With r2SCAN meta-GGA, we obtain for the Cr_Zr defect in tetragonal ZrO2 (P42/nmc, no. 137) a unpaired electrons (charge +2) of 0.0, a unpaired electrons (charge +1) of 1, a unpaired electrons (charge 0) of 2, a unpaired electrons (charge -1) of 3 and a unpaired electrons (charge -2) of 4.

Calculations on the recoil ejection of HCl from the surface of α-cristobalite SiO2(101) with 4.9 single silanols per nm², then modified (added HCl: 3.7 per nm²) (kick along the outward normal to the group HCl as a whole, which has no covalent bonds to the surface and whose Cl is outermost, 1.63 nm² cell at 0 K, one trajectory after a recoil of 0.7592 eV) with r2SCAN molecular dynamics yield a force pulling the HCl back (at 26.8 fs) of 0.26 eV/Å, a force pulling the HCl back (at 55.3 fs) of 0.29 eV/Å, a force pulling the HCl back (at 86.8 fs) of 0.25 eV/Å, a force pulling the HCl back (at 124.3 fs) of 0.19 eV/Å, a force pulling the HCl back (at 169.3 fs) of 0.14 eV/Å and a force pulling the HCl back (at 221.8 fs) of 0.10 eV/Å.

Calculations on the gas-phase dissociative ionization e⁻ + ZnMe2(thf) → ZnMe(thf)⁺ + CH3 + 2 e⁻ (thf: tetrahydrofuran) with r2SCAN-D4//ωB97X-D3(BJ) (remark: not checked against measurements) yield a thermochemical threshold energy at 0 K of 7.93 eV.

With B2GP-PLYP-D3(BJ)//ωB97X-D3(BJ), we obtain for the gas-phase dissociative ionization e⁻ + HNsBu2 → CH3CHNHCH(CH3)CH2CH3 + C2H5⁺ + 2 e⁻ (parent molecule: di-sec-butylamine) (remark: this method's mean absolute error is over its lab check's limit) a thermochemical threshold energy at 0 K of 11.32 eV.

Calculations on Ni2Si (Pnma) (0.2 at.% excess Ni) with RPBE + dilute-defect thermodynamics (remark: the same calculation in r2SCAN missed its lab check on diffusion in compounds) yield an effective activation energy at 300 °C of diffusion by the Ni vacancy, formation plus migration (along c) of 2.04 eV, an effective activation energy at 300 °C of diffusion by the Si antisite-vacancy pair, formation plus migration (along c) of 5.12 eV, an effective activation energy at 300 °C of diffusion by the Ni interstitial, formation plus migration (along c) of 3.01 eV and an effective activation energy at 300 °C of diffusion by the Si interstitial, formation plus migration (along c) of 5.16 eV.

With r2SCAN meta-GGA, we obtain for the V_Si–F_O pair in orthorhombic Si2N2O (Cmc21, no. 36) (in its lowest form at each charge) (remark: the supercell may bias an open shell's anisotropy; not checked against measurements) a lowest principal value of the elastic dipole (positive if it expands the crystal) (charge -1, Fermi level at the valence band top) of 1.0 eV, a middle principal value of the elastic dipole (positive if it expands the crystal) (charge -1, Fermi level at the valence band top) of 3.4 eV and a highest principal value of the elastic dipole (positive if it expands the crystal) (charge -1, Fermi level at the valence band top) of 7.8 eV.

With CCSD(T)//PBE0-D3(BJ), we obtain for the gas-phase reaction ZnMe(Me-amd) → ZnMe + Me-amd (Me-amd: N,N'-dimethylacetamidinato) (remark: not checked against measurements; the program warned about an electronic state) a bond dissociation enthalpy at 298 K of 396.5 kJ/mol.

With transition-state theory on r2SCAN+rVV10, we obtain for the reaction FC6H4NH2 → C6H5FN* + H* (by N-H scission) on bare Cu(111) slab (0.88 nm² cell, gas at 10 Pa) (remark: this method missed its lab check on sticking probabilities) a Arrhenius activation energy of the reaction from the adsorbed state (250 °C) of 1.24 eV, a log10 of the prefactor of the reaction from the adsorbed state in s⁻¹ (250 °C) of 13.1, a log10 of the rate constant of the reaction from the adsorbed state in s⁻¹ (250 °C) of 1.2, a log10 of the reverse rate constant in s⁻¹ (250 °C) of 3.8 and a log10 of the reaction probability per collision (250 °C) of -5.9.

Calculations on the reaction SiHCl(g) → SiHCl* (addition to dangling bonds; the Si atom bridges the two sites) at two neighbouring top atoms (bare C and bare C) on otherwise H-covered 4H-SiC(000-1) (0.98 nm² cell) with r2SCAN+rVV10 yield a length of the new Si-C bond in the product (shorter of two) of 1.93 Å and a length of the new Si-C bond in the product (longer of two) of 1.93 Å.

Calculations on AlH(hexafluoroacetylacetonate) adsorbed on Rh(111) (hfac: hexafluoroacetylacetonate) with r2SCAN+rVV10//rev-vdW-DF2 (remark: the same calculation in rev-vdW-DF2 missed its lab check; the slab's lower magnetic state isn't used) yield a formation energy (against Al(s), H2O(g), CH4(g), HF(g) and H2(g)) of 5.53 eV.

With rev-vdW-DF2, we obtain for the dissociation of Ta(cyclo[CCHCHCHCH])(CO)4* into Ta(CO)4* and cyclo[CCHCHCHCH]* on the Al-terminated Al3Ta(110) surface (remark: this method missed its lab check) an activation barrier from the adsorbed reactant of 0.33 eV.

With r2SCAN meta-GGA, we obtain for an O atom (bonded to 1 In, 1 Ga and 2 Zn; 3.38 Å from the defect) at interstitial H (charge +1; as a hydroxyl; nearest metals Ga at 2.4 Å, Zn at 2.5 Å, Ga at 2.5 Å, Ga at 2.8 Å and In at 2.9 Å) in amorphous InGaZnO_x (In/Ga/Zn molar ratio 2/2/1) (remark: such values missed their lab check; a learned potential made the glass; includes a lasting rearrangement of the glass) a quadrupole coupling C_Q of ¹⁷O of 3.51 MHz and a field-gradient asymmetry η of 0.12.

Calculations on the removal of one surface atom as SiF(g) on H-terminated Si(110) (one H per top Si atom) with 9.6 H per nm² replaced by F (1.25 nm² cell) with HSE06//r2SCAN+rVV10 (remark: not checked against measurements; an upper bound) yield a removal energy (at the easiest site found, with any ligands taken from the surface) of 5.06 eV.

Calculations on a pair of neutral F and Ir atoms in vacuum (lowest electronic state found, relative to the separate atoms) with scalar-relativistic CCSD(T) (remark: not checked against measurements; lacks spin-orbit coupling, which matters here) yield an interaction energy (1.4 Å apart) of 2.339 eV, an interaction energy (1.5 Å apart) of -0.924 eV and an interaction energy (1.6 Å apart) of -2.593 eV.

Calculations on the N_i defect in ceria (CeO2) (Fm-3m, no. 225) with r2SCAN with HSE06 band edges (remark: a lower state may be missing; a further charge may be stable) yield a highest stable charge of 3 e.

Calculations on the gas-phase ion-pair formation e⁻ + ZnMe(OiPr) → ZnMe⁻ + OiPr⁺ (rearranged) + e⁻ with CCSD(T)//ωB97X-D3(BJ) (remark: not checked against measurements) yield a thermochemical threshold energy at 0 K of 8.86 eV.

Calculations on the reaction Hf* + 4 F* + 4 SiCl4(g) → Hf vacancy + HfCl4(g) + 4 SiFCl3(g) at a top Hf atom (originally bonded to 6 F) on amorphous HfOF2 (1.39 nm² cell) with rev-vdW-DF2//r2SCAN+rVV10 (remark: r2SCAN+rVV10 missed its lab check on which materials etch; one site of one small amorphous model) yield an overall reaction energy per atom removed of 1.17 eV.

Calculations on Al(CH3)* on Co(0001) (0.85 nm² cell) with rev-vdW-DF2 (remark: the surface itself rearranges; at best metastable in rev-vdW-DF2; a forced packing, past saturation) yield a work function (12.9 per nm²) of 3.89 eV and a mean Bader charge per adsorbate (12.9 per nm²) of 0.81 e.

Calculations on free-standing 2H-MoSe2 monolayer with an adsorbed N atom with dielectric-dependent range-separated hybrid r2SCAN yield a most stable charge with Fermi level in mid gap of 0.00 e, a highest stable charge of 1 e and a lowest stable charge of -1 e.

Calculations on an anatase cell of 16 TiO2 units with 2 Sc and 1 W occupying Ti positions (lowest arrangement found, stress-free, space group C2) with DFT (PBEsol) (remark: not checked against measurements; functionals give different space groups) yield a lowest zone-center optical phonon (48-atom cell, no LO-TO splitting) of 38 cm-1 and a highest zone-center optical phonon (48-atom cell, no LO-TO splitting) of 888 cm-1.

With scalar-relativistic ωB97M-V, we obtain for an isolated pair of neutral Ba and Hg atoms (lowest electronic state found, relative to the separate atoms) (remark: not checked against measurements) an interaction energy (2.6 Å apart) of 1.694 eV, an interaction energy (2.8 Å apart) of 1.051 eV, an interaction energy (3 Å apart) of 0.543 eV, an interaction energy (3.25 Å apart) of 0.198 eV and an interaction energy (3.5 Å apart) of 0.032 eV.

Calculations on the reaction AlCl3* → AlCl2* + Cl* on Al/Ni-terminated NiAl(110) precovered with 7.5 Cl per nm² (0.94 nm² cell) with harmonic transition-state theory on rev-vdW-DF2 (remark: this method missed its lab check on clean surfaces' barriers; the layer rearranges into a higher form than its reference, and a lower one may exist; an adsorbed state may be short-lived; the barrier may be too high, as the path starts above the reactants' lowest state; the saddle has no imaginary mode on a rigid slab; may be too fast, as any rise to the separated fragments isn't counted) yield a log10 of the forward rate constant in s⁻¹ (200 °C) of 3.9, a log10 of the forward rate constant in s⁻¹ (300 °C) of 5.4 and a log10 of the forward rate constant in s⁻¹ (400 °C) of 6.4.

Calculations on a bilayer of MoSSe (S-Mo-Se from the bottom) on MoSSe (Se-Mo-S from the bottom) in AbA BaB stacking (sites lettered from the bottom, anions in capitals) with optB86b-vdW (remark: not checked against measurements) yield an interlayer shear mode of rigid layers of 18.4 cm-1 and an interlayer breathing mode of rigid layers of 34.4 cm-1.

With DD-PBE0 on r2SCAN+rVV10 geometries, we obtain for rutile TiO2 with 2 Ga for Ti and 2 Sb for Ti in 8 formula units (lowest arrangement found, stress-free, space group Cmmm) (remark: not checked against measurements) a computed band gap of 3.28 eV.